Simulation summary

| compound | case | theory | length of the shortest adsorbate-to-surface H-Ru bond [Å] |
|---|---|---|---|
| SiMe4 adsorbed on bare Ru(0001) | coverage 0.99 × 10¹⁴ cm⁻², molecular state | rev-vdW-DF2 | 2.01 |